According to r²SCAN, Al2Cu4MgLa (space group R-3m) has an unscreened free-carrier plasma energy ħω_p of 5.27 eV, a minimum unscreened plasma energy over polarizations of 3.58 eV, an energy of the lowest plasmon mode of 12.74 eV, a negative of the ratio of the real to the imaginary part of the permittivity at 633 nm of 0.25, a solar absorptance of an opaque sample of 34 % and a visible light transmittance of a 10 nm film of 32 %.
At the r2SCAN+SOC level, Cs6HCl3F2 (space group C2/m) shows a SOC-induced valence-band spin splitting of 0.00 meV, a VB spin-splitting coefficient α of 0.00 eV Å, a spin splitting of the conduction band of 0.00 meV and a spin-splitting coefficient αCB of 0.00 eV Å.